Calculations on acid hydrolysis of the Mo–N bond by aqueous H3O⁺ in the MoO2(OH)-NHMoO2OH cluster model of an oxidized molybdenum nitride surface (3 further explicit waters, etchant at 1 mol/L, hydrolysis) with ωB97M-V/SMD//B3LYP-D4 (remark: this method missed its lab check; the metal has fewer neighbors than in many solids, so may react far more easily than its film; the metal may hold too few waters; ωB97M-V's barriers on metals are below measured ones; forms with a further bridge, which can be much lower, were left out) yield an in vacuo electronic energy contribution to the free energy of activation at 25 °C of -20.2 kJ/mol, a continuum solvation contribution to ΔG‡ at 25 °C of 53.7 kJ/mol, a ΔZPVE term in ΔG‡ (25 °C) of -2.7 kJ/mol, a thermal enthalpy part of the Gibbs energy barrier at 25 °C of -4.0 kJ/mol and a −TΔS contribution to ΔG‡ at 25 °C of 7.8 kJ/mol. Calculations on Bi on Al's site in α-Al2O3 in R-3c (net spin 1 μB at charge +1 and 0 μB at charge 0) with DFT-HSE06 (remark: such values missed their lab check) yield a free-to-bound emission linewidth at 0 K (electron capture in charge state +1) of 0.66 eV and a luminescence band width at 0 K for capture of a hole by the defect with charge 0 of 0.61 eV.